Computed values

Within r2SCAN+rVV10, the (11-1) surface of ZnSnAsP (Cc) (remark: may be polar) is found to have a γ_surf of 1.00 J m-2.

Within r2SCAN, the (1 1 0) surface plane of GaAl₄Sb₅ (Imm2) is found to have a γ_surf of 0.76 J m-2.

Within r2SCAN, the (0 0 1) surface plane of Mg₂Ni₇ (C2/m) is found to have a γ_surf of 1.87 J m-2.

The (0 1 0) surface plane of ZnBeSi₂N₄ (Pc) was studied in r2SCAN, where its γ_surf equals 2.33 J m-2.

Within r2SCAN, the (112̄2) surface plane of hexagonal pentatitanium trisilicide is found to have a γ_surf of 2.17 J m-2.

Within r2SCAN, the (1 5 0) surface plane of Hf₃ZnO (Cmcm) is found to have a γ_surf of 1.83 J m-2.

Within r2SCAN, the (1 1 0) surface plane of Zn₂GeS₄ (Pmn2₁) is found to have a γ_surf of 0.37 J m-2.

Within r2SCAN, the (1 3 0) surface plane of BiSc₆S₄ (Cmcm) is found to have a γ_surf of 0.69 J m-2.